DFT results

2H-MoS2 [P63/mmc], Cl on S's site next to Ta on Mo's site, 2H polytype, at the measured lattice, charge 0
functional: r2SCAN
remark: such values missed their lab check, which had only other elements
ΔEB(S 2p) relative to the perfect crystal (initial state, mean of 2 atoms 4.1 Å from the defect centre): 0.06 eV
ΔEB(Mo 3d) relative to the perfect crystal (initial state, mean of 2 atoms 4.1 Å from the defect centre): -0.14 eV

sphalerite (SZn), vacancy-vacancy pair (V_Zn–V_Zn), charge -2
functional: r2SCAN
remark: such values missed their lab check, which had only other elements
defect-induced change in the 2p binding energy of one sulfur atom 1.7 Å from the center of the defect (initial-state model, relative to the perfect crystal): -0.02 eV
ΔEB(S 2p) relative to the perfect crystal (initial state, mean of 2 atoms 2.9 Å from the defect centre): -1.72 eV
ΔEB(S 2p) relative to the perfect crystal (initial state, mean of 2 atoms 3.0 Å from the defect centre): -1.69 eV
ΔEB(Zn 2p) relative to the perfect crystal (initial state, mean of 2 atoms 3.2 Å from the defect centre): -1.25 eV
ΔEB(Zn 2p) relative to the perfect crystal (initial state, mean of 2 atoms 3.3 Å from the defect centre): -0.61 eV
defect-induced change in the 2p binding energy of one sulfur atom 3.4 Å from the center of the defect (initial-state model, relative to the perfect crystal): 0.11 eV